Simulation summary

[DFT (PBEsol)] SbAsO4 in I41/a: enthalpy of formation = -1.2 eV atom⁻¹
[DD-r²SCANH] RhKO₂ in Fd3̄m, No. 227: calculated direct gap Eg,dir = 3.088 eV